Simulation summary

compound; symmetry; theory; mean atomic volume [Å3/atom]
Ca7Ge3N2; I4/mmm; r2SCAN meta-GGA; 23
Hf2CuGe2; P4/mbm; r2SCAN meta-GGA; 17